r²SCAN predicts that SmPaO₄ (samarium protactinium oxide) (I4₁/amd) (no spin) has a shear modulus of 81.5 GPa and a Young's modulus of 216 GPa.

r²SCAN gives Cs₂Ca₂TeO₆ (R-3) a shear modulus of 29 GPa and a Young's modulus of 75 GPa.